{"formula": "tantalum vanadium carbide (Ta5VC6)", "sg": "No. 12", "case": "(100) surface plane, film thickness 19.8 Å", "xc": "PET-MAD-S 1.6 (machine-learned potential)", "surface energy [J/m²]": 1.28}
{"formula": "ordered CdS0.5Se0.5 (11-20) surface", "sg": "No. 166", "case": "film thickness 4.0 Å", "xc": "r2SCAN", "remark": "doubtful: it includes the strain energy of another functional's geometry", "surface energy [J/m²]": 0.45}
{"formula": "YAlN2", "sg": "P3m1", "case": "(11-20) surface, 6.9 Å film", "xc": "PBE", "remark": "doubtful: it includes the strain energy of another functional's geometry", "surface energy [J/m²]": 0.80}
{"formula": "hafnium tin oxide (HfSnO4)", "sg": "No. 14", "case": "(001) surface plane, film thickness 8.1 Å", "xc": "MACE-MPA-0 (machine-learned potential)", "surface energy [J/m²]": 1.36}
{"formula": "fcc ruthenium (001) surface", "case": "film thickness 7.5 Å", "xc": "EAM (force field)", "surface energy [J/m²]": 2.86}
{"formula": "InSb (indium antimonide)", "sg": "No. 59", "case": "(010) surface plane, film thickness 12.2 Å", "xc": "r2SCAN+D3(BJ)", "remark": "doubtful: it includes the strain energy of another functional's geometry", "surface energy [J/m²]": 0.45}
{"formula": "fcc cobalt (111) surface", "case": "film thickness 22.0 Å", "experiment": "Co (Fm-3m): mean surface energy = 2.282 J/m² (high temperature, near melting point)", "xc": "MEAM (force field)", "surface energy [J/m²]": 2.09}
{"formula": "Mn (manganese)", "sg": "No. 213", "case": "(001) surface plane, film thickness 7.4 Å", "xc": "PBE", "remark": "doubtful: it includes the strain energy of another functional's geometry", "surface energy [J/m²]": 3.20}
{"formula": "Hg3S2Te (11-20) surface", "sg": "No. 156", "case": "film thickness 8.8 Å", "xc": "r2SCAN", "surface energy [J/m²]": 0.11}
{"formula": "rocksalt aluminum nitride (110) surface", "case": "film thickness 8.6 Å", "xc": "PBE+D3(BJ)", "surface energy [J/m²]": 3.81}
{"formula": "intermetallic CoAuAgGa (110) surface", "sg": "No. 99", "case": "film thickness 6.1 Å", "xc": "PBEsol", "surface energy [J/m²]": 1.27}
{"formula": "ordered Si0.5Ge0.5O2 (100) surface", "sg": "No. 65", "case": "film thickness 6.1 Å", "xc": "PBE", "surface energy [J/m²]": 0.74}
{"formula": "K2BiSbTe4 (010) surface", "sg": "No. 12", "case": "film thickness 6.7 Å", "xc": "PBEsol", "surface energy [J/m²]": 0.43}
{"formula": "RbF (rubidium fluoride)", "sg": "No. 225", "case": "(001) surface plane, film thickness 10.9 Å", "xc": "PBE", "surface energy [J/m²]": 0.16}
{"formula": "RbLuOS (11-20) surface", "sg": "No. 160", "case": "film thickness 3.7 Å", "xc": "r2SCAN", "remark": "doubtful: it includes the strain energy of another functional's geometry", "surface energy [J/m²]": 0.34}
{"formula": "wurtzite CdS", "sg": "P63mc", "case": "(11-20) surface, 6.2 Å film", "xc": "PBE", "remark": "doubtful: it includes the strain energy of another functional's geometry", "surface energy [J/m²]": 0.35}